We ran rev-vdW-DF2 on atomic Si adsorbed on Rh(100) and found that its net Bader charge on the adsorbate is 0.76 e, its work function change on adsorption (one adsorbate per 1.16 nm²) is -0.05 eV and its highest harmonic wavenumber of the adsorbate is 279 cm-1.
We ran rev-vdW-DF2 on CH2OH adsorbed on the Ru(10-15) surface with 1.8 preadsorbed EtCp ligands per nm² (cell cross-section 1.69 nm^2) and found that its net Bader charge on the adsorbate is -0.30 e, its work function change on adsorption is 0.07 eV and its highest harmonic wavenumber of the adsorbate is 3350 cm-1.
When SiH3SiHSiH3 adsorbed on the Si-terminated Mo3Si(110) surface pre-covered by 8.9 Cl nm⁻² (cell cross-section 1.35 nm^2) is calculated with rev-vdW-DF2 (remark: the layer rearranges into a higher form than its reference, and a lower one may exist), the net Bader charge on the adsorbate is 0.12 e, the work function change on adsorption is -0.52 eV and the highest harmonic wavenumber of the adsorbate is 2212 cm-1.
When acetic acid adsorbed on bare rutile GeO2(110) (coverage 0.93 per nm², intact) is calculated with r2SCAN+rVV10 (remark: at best metastable, as a reacted form is lower in r2SCAN+rVV10), the net Bader charge on the adsorbate is 0.10 e and the vacuum level shift on adsorption is -1.10 eV.
When Al(CH3)F adsorbed on Al/Ru-terminated RuAl(110) is calculated with rev-vdW-DF2 (remark: some starts fell apart, so it may be short-lived), the net Bader charge on the adsorbate is 0.62 e, the work function change on adsorption (one adsorbate per 1.01 nm²) is 0.28 eV and the highest harmonic wavenumber of the adsorbate is 2981 cm-1.
When SiH3N(CH3)2 adsorbed on Si-terminated tetragonal MoSi2(112) precovered with 4.0 PF3 per nm² (1.24 nm² cell) is calculated with rev-vdW-DF2 (remark: the surface itself rearranges; the layer rearranges into a lower form than its reference; an adsorbed state may be short-lived; the layer has a lower arrangement that the search missed; the search may have missed a lower arrangement of the layer), the net Bader charge on the adsorbate is 0.16 e, the work function change on adsorption is -0.69 eV and the highest harmonic wavenumber of the adsorbate is 3035 cm-1.
We ran rev-vdW-DF2 on CHOH on acac-precovered Ir(111) (3.1 acac/nm²) (1.61 nm² cell, acac: acetylacetonate) (remark: the layer rearranges into a lower form than its reference; the layer has a lower arrangement that the search missed; the search may have missed a lower arrangement of the layer) and found that its net Bader charge on the adsorbate is -0.15 e, its work function change on adsorption is -0.07 eV and its highest harmonic wavenumber of the adsorbate is 3148 cm-1.
When atomic I adsorbed on Co/Si-terminated CoSi(100) precovered with 0.6 iPr-dad per nm² (1.56 nm² cell, iPr-dad: 1,4-diisopropyl-1,4-diazabutadiene) is calculated with rev-vdW-DF2, the net Bader charge on the adsorbate is -0.39 e, the work function change on adsorption is 0.34 eV and the highest harmonic wavenumber of the adsorbate is 112 cm-1.
When SiH2I2 adsorbed on Ni/Si-terminated NiSi(111) precovered with 1.9 Me-amd per nm² (1.54 nm² cell, Me-amd: N,N'-dimethylacetamidinate) is calculated with rev-vdW-DF2 (remark: a pose with a barely broken bond is lower; an adsorbed state may be short-lived; it may split as it lands; the search may have missed a lower arrangement of the layer), the net Bader charge on the adsorbate is -0.06 e, the work function change on adsorption is 0.18 eV and the highest harmonic wavenumber of the adsorbate is 2263 cm-1.
When SiH2Cl adsorbed on the Si-terminated NiSi2(111) surface pre-covered by 15.6 Ni nm⁻² (cell cross-section 1.15 nm^2) is calculated with rev-vdW-DF2, the net Bader charge on the adsorbate is 0.02 e, the work function change on adsorption is -0.11 eV and the highest harmonic wavenumber of the adsorbate is 1521 cm-1.
We ran rev-vdW-DF2 on SiH3SiH2* on Si-precovered Mo(321), 5.4 Si nm⁻² (cell cross-section 1.11 nm^2) (remark: a bond is so stretched that an adsorbate may be little more than its pieces) and found that its net Bader charge on the adsorbate is -0.56 e, its work function change on adsorption is 0.01 eV and its highest harmonic wavenumber of the adsorbate is 2118 cm-1.
When acetylacetone (enol) adsorbed on bare InAs(110) (coverage 0.64 per nm², intact) is calculated with r2SCAN+rVV10, the net Bader charge on the adsorbate is -0.03 e and the vacuum level shift on adsorption is -0.87 eV.